- reaction Ru(tmm)(CO)3* → Ru(CO)3* + tmm* on Ru(0001) precovered with 7.5 NH per nm², 1.59 nm² cell, tmm: trimethylenemethane: harmonic transition-state theory on rev-vdW-DF2 (remark: this method missed its lab check on clean surfaces' barriers; the barrier may be too high, as the path starts above the reactants' lowest state; DFT didn't follow the whole path; may be too fast, as any rise to the separated fragments isn't counted) log10 of the forward rate constant in s⁻¹ (200 °C) -3.8, log10 of the forward rate constant in s⁻¹ (300 °C) -0.8, log10 of the forward rate constant in s⁻¹ (400 °C) 1.4, log10 of the reaction probability per collision from the gas (300 °C, if the layer doesn't block it) 0.0
- reaction Co(acac)* → Co* + acac* on Si-terminated CoSi2(111), acac: acetylacetonate: harmonic transition-state theory on r²SCAN+rVV10//rev-vdW-DF2 (remark: the same calculation in rev-vdW-DF2 missed its lab check on barriers; the barrier may be too low, as DFT didn't follow the whole path) log10 of the forward rate constant in s⁻¹ (200 °C) 8.0, log10 of the forward rate constant in s⁻¹ (300 °C) 9.1, log10 of the forward rate constant in s⁻¹ (400 °C) 9.9, log10 of the backward rate constant in s⁻¹ (300 °C, per site at unit coverages) 5.1
- CH2NH2(ads) → CH2(ads) + NH2(ads) on RhSi(011) with Si termination, MnP structure type, axes b < a < c: harmonic transition-state theory on rev-vdW-DF2 (remark: this method missed its lab check on barriers) log10 of the forward rate constant in s⁻¹ (200 °C) 5.0, log10 of the forward rate constant in s⁻¹ (300 °C) 6.5, log10 of the forward rate constant in s⁻¹ (400 °C) 7.5, log10 of the backward rate constant in s⁻¹ (300 °C, per site at unit coverages) 1.1
- reaction (Cp)* → CHCHCHCHCH* on Co/Si-terminated CoSi(100): harmonic transition-state theory on r²SCAN+rVV10//rev-vdW-DF2 (remark: the same calculation in rev-vdW-DF2 missed its lab check on barriers; the barrier may be too low, as DFT didn't follow the whole path; the slab's lower magnetic state isn't used) log10 of the forward rate constant in s⁻¹ (200 °C) 2.1, log10 of the forward rate constant in s⁻¹ (300 °C) 4.0, log10 of the forward rate constant in s⁻¹ (400 °C) 5.4, log10 of the backward rate constant in s⁻¹ (300 °C) 5.2
- MoOF4(ads) → MoF4(ads) + O(ads) on the Mo(321) surface: harmonic transition-state theory on RPBE//rev-vdW-DF2 (remark: it probably has a faster way to split; no saddle, as the path falls straight to the products) log10 of the forward rate constant in s⁻¹ (200 °C) 9.0, log10 of the forward rate constant in s⁻¹ (300 °C) 9.6, log10 of the forward rate constant in s⁻¹ (400 °C) 10.0, log10 of the backward rate constant in s⁻¹ (300 °C, per site at unit coverages) 0.1, log10 of the reaction probability per collision from the gas (300 °C) 0.0
- the reaction Rh(CH2CHCH2)3* + H* → Rh(CH2CHCH2)2* + CH3CHCH2* on Rh(111) precovered with 12.7 H per nm², 1.57 nm² cell: harmonic transition-state theory on RPBE//rev-vdW-DF2 (remark: the path may rise further; only an estimate, as no saddle converged; may be too fast, as any rise to the separated fragments isn't counted) log10 of the forward rate constant in s⁻¹ (200 °C, per site at unit coverages) 7.5, log10 of the forward rate constant in s⁻¹ (300 °C, per site at unit coverages) 8.3, log10 of the forward rate constant in s⁻¹ (400 °C, per site at unit coverages) 8.8
- Ti(NH2)Cl3(a) → TiCl3(a) + NH2(a), TiN(100), N/Ti termination: harmonic transition-state theory on RPBE//rev-vdW-DF2 log10 of the forward rate constant in s⁻¹ (200 °C) -3.5, log10 of the forward rate constant in s⁻¹ (300 °C) -0.5, log10 of the forward rate constant in s⁻¹ (400 °C) 1.7, log10 of the backward rate constant in s⁻¹ (300 °C, per site at unit coverages) 9.7
- ScHCl2* + H* -> ScCl2* + H2* on Al/Sc-terminated Al3Sc (111): harmonic transition-state theory on r²SCAN+rVV10//rev-vdW-DF2 (remark: the same calculation in rev-vdW-DF2 missed its lab check on barriers; the saddle is only one stage's, and another may be higher; DFT didn't follow the whole path) log10 of the forward rate constant in s⁻¹ (200 °C, per site at unit coverages) 3.5, log10 of the forward rate constant in s⁻¹ (300 °C, per site at unit coverages) 5.3, log10 of the forward rate constant in s⁻¹ (400 °C, per site at unit coverages) 6.5, log10 of the backward rate constant in s⁻¹ (300 °C, per site at unit coverages) 9.8
- Br atom transfer from adsorbed SiBr3CH3 to the Si-terminated (112) surface of tetragonal WSi2, leaving SiBr2CH3*: harmonic transition-state theory on r²SCAN+rVV10//rev-vdW-DF2 (remark: the same calculation in rev-vdW-DF2 missed its lab check on barriers) log10 of the forward rate constant in s⁻¹ (200 °C) 6.3, log10 of the forward rate constant in s⁻¹ (300 °C) 7.4, log10 of the forward rate constant in s⁻¹ (400 °C) 8.2, log10 of the backward rate constant in s⁻¹ (300 °C, per site at unit coverages) -7.2, log10 of the reaction probability per collision from the gas (300 °C) -5.1
- the reaction CH3CC* → CH2CC* + H* on Si-terminated PtSi(011) (axes b < a < c): harmonic transition-state theory on optB88-vdW//rev-vdW-DF2 (remark: the same calculation in rev-vdW-DF2 missed its lab check on barriers) log10 of the forward rate constant in s⁻¹ (200 °C) 0.4, log10 of the forward rate constant in s⁻¹ (300 °C) 2.4, log10 of the forward rate constant in s⁻¹ (400 °C) 3.8, log10 of the backward rate constant in s⁻¹ (300 °C, per site at unit coverages) 1.2
- SiCl3N(CH3)2(ads) → SiCl2N(CH3)2(ads) + Cl(ads) on Si-terminated TaSi2(10-12): harmonic transition-state theory on optB88-vdW//rev-vdW-DF2 (remark: the same calculation in rev-vdW-DF2 missed its lab check on barriers) log10 of the forward rate constant in s⁻¹ (200 °C) 4.3, log10 of the forward rate constant in s⁻¹ (300 °C) 5.6, log10 of the forward rate constant in s⁻¹ (400 °C) 6.5, log10 of the backward rate constant in s⁻¹ (300 °C, per site at unit coverages) -4.3, log10 of the reaction probability per collision from the gas (300 °C) -5.2
- reaction Ti(N(CH3)2)3* → Ti(N(CH3)2)2* + N(CH3)2* on Al-terminated γ-TiAl(110): harmonic transition-state theory on r²SCAN+rVV10//rev-vdW-DF2 (remark: the same calculation in rev-vdW-DF2 missed its lab check on barriers; the energy of spin polarization is rev-vdW-DF2's; the program warned about an electronic state; the slab's lower magnetic state isn't used) log10 of the forward rate constant in s⁻¹ (200 °C) 1.1, log10 of the forward rate constant in s⁻¹ (300 °C) 3.1, log10 of the forward rate constant in s⁻¹ (400 °C) 4.6, log10 of the backward rate constant in s⁻¹ (300 °C, per site at unit coverages) 3.1